Compound  Symmetry  System  Functional  Theoretical band gap [eV]
C1 Ge4 Si3 Sn2  R3m  pressurized to 4 GPa  vdW-DF  0.00
ordered W0.5Mo0.5Si2  Cmme  -  SCAN  0.00